First-principles data

compound & space group & system & theory & remark & result \\
\hline
zinc-blende InP & F-43m & Mg on In's site next to O on P's site, charge 0, C3v symmetry, local vibrational mode: the 4th highest of 4, 2-fold degenerate, in a phonon gap & r²SCAN & its lab check passed, but had no case like this & isotope shift of the harmonic wavenumber (¹⁸O in place of ¹⁶O at the defect's O) -1.5 cm-1; isotope shift of the harmonic wavenumber (²⁶Mg in place of ²⁴Mg at the defect's Mg) -3.1 cm-1 \\
wurtzite GaN & P63mc & Na on Ga's site, charge 0, Cs but nearly C3v symmetry, local vibrational mode: the highest of 4, mainly a stretch of N-Na, in a phonon gap & r²SCAN & its lab check passed, but had no case like this; a nearby empty level may soften the modes too much & isotope shift of the harmonic wavenumber (¹⁵N in place of ¹⁴N at an N 2.19 Å from the defect's Na) -9.8 cm-1 \\
zinc-blende ZnSe & F-43m & N on Se's site next to a vacancy of Se, charge +1, Cs symmetry, local vibrational mode: the 2nd highest of 4 & r²SCAN & the structure may be metastable in r2SCAN & isotope shift of the harmonic wavenumber (¹⁵N in place of ¹⁴N at the defect's N) -17.2 cm-1 \\
zinc blende SiGe & - & vacancy-boron pair (VSi–BGe), an ordered alloy, charge +1, C3v symmetry, local vibrational mode: the 3rd highest of 4, in a phonon gap & r²SCAN & its lab check passed, but had no case like this & isotope shift of the harmonic wavenumber (¹⁰B in place of ¹¹B at the defect's B) 4.2 cm-1 \\
diamond-cubic Ge & Fd-3m & C on Ge's site next to interstitial F, at the measured lattice, charge -1, C2v symmetry, local vibrational mode: the highest of 3 & r²SCAN & the cell may be too small & isotope shift of the harmonic wavenumber (¹³C in place of ¹²C at the defect's C) -20.4 cm-1 \\
wurtzite AlN & P6₃mc & silicon-germanium pair (SiAl–GeAl), charge -2, Cs symmetry, local vibrational mode: the only one, mainly a stretch of N-Si & r²SCAN & - & isotope shift of the harmonic wavenumber (³⁰Si in place of ²⁸Si at the defect's Si) -7.2 cm-1; isotope shift of the harmonic wavenumber (¹⁵N in place of ¹⁴N at an N 1.65 Å from the defect's Si) -25.6 cm-1 \\
HfZrO4 & Pc & La on Zr's site next to interstitial H, polar orthorhombic phase, Hf and Zr in alternate (001) planes, charge -2, C1 symmetry, local vibrational mode: the 2nd highest of 3 & r²SCAN & - & isotope shift of the harmonic wavenumber (D in place of the defect's H) -317.9 cm-1; harmonic H/D wavenumber ratio (D in place of the defect's H) 1.368 \\
cuprite Cu₂O & - & hydrogen-vacancy pair (Hᵢ–v_Cu), charge 0, C3v symmetry, local vibrational mode: the 5th highest of 5, mostly of atoms other than the defect's H, in a phonon gap & r²SCAN & its lab check passed, but had no case like this; may depend on the cell's size and k-points & isotope shift of the harmonic wavenumber (D in place of the defect's H) -6.5 cm-1; harmonic H/D wavenumber ratio (D in place of the defect's H) 1.015 \\